First-principles data

| crystal | space group | system | theory | remark | result |
|---|---|---|---|---|---|
| stannite-type CuMn2InSe4 | No. 121 | -1.5% biaxial strain in the (001) plane | DFT (PBEsol) | without LO-TO splitting | highest optical phonon frequency at Γ 240 cm-1 |
| ZrPtGe | No. 216 | - | r2SCAN meta-GGA | - | ΔHf -1.14 eV per atom |
| WCu2Al | P4/mmm | - | TM | - | average volume per atom 13.0 Å^3/atom |
| SrIrGe3 | No. 107 | - | N12 | - | average volume per atom 19.6 Å^3/atom |